DFT-r2SCAN predicts that Sc dopant on the Si sublattice at the C-core Lomer dislocation (pure edge) in silicon carbide (F-43m) (Burgers vector 1/2⟨110⟩, line along ⟨110⟩, glide plane (001), core structure: 5/7 ring, one defect per 12.3 Å of line) (remark: this method missed its lab check in Si; the crystal between the cell's cores is strongly sheared) has a binding energy to the dislocation in charge state -1 (positive = attractive) of 2.72 eV.